First-principles data

Crystal	Symmetry	Theory	Energy of mixing ΔE_mix (reference states: In2O3 and Ga2O3, both in space group Pbcn) [meV/atom]
ordered In0.5Ga1.5O3	Pc	SevenNet-0 (machine-learned potential)	18.18